Calculated properties

| Crystal | Symmetry | System | Theory | Result |
|---|---|---|---|---|
| AsK3P2 | C2/c | +1.6% strain along [100], no Poisson relaxation | PET-MAD-S 1.6 (machine-learned potential) | energy relative to the unstrained cell 0.766 meV/atom; uniaxial stress, positive in tension 0.449 GPa |
| Cu2PbTe3 | Imm2 | pressurized to 2 GPa | optB86b-vdW | density of states within about 0.2 eV of the Fermi level 0.519 states/eV per atom |
| half-Heusler HfPbPt | - | - | PBEsol | theoretical band gap 0.76 eV |
| alpha-CTa2 | P-3m1 | - | HSE06 | density of states within about 0.2 eV of the Fermi level 0.191 states/eV per atom |